monoclinic C8H12 (space group C2/c)
functional: PET-MAD-S 1.6+D3(BJ) (machine-learned potential)
remark: without LO-TO splitting
highest zone-center phonon frequency: 3199 cm⁻¹